Simulation summary

r2SCAN gives the V_Ti–P complex in TiSi [#62] (P coordinated by 2 Si and 6 Ti, one Si atom displaced from its own site onto the Ti sublattice) a shortest P-Si interatomic distance of 2.41 Å, a shortest P-Ti interatomic distance of 2.49 Å and an off-center displacement of P from the vacancy at the nearest ideal Si site of 0.06 Å.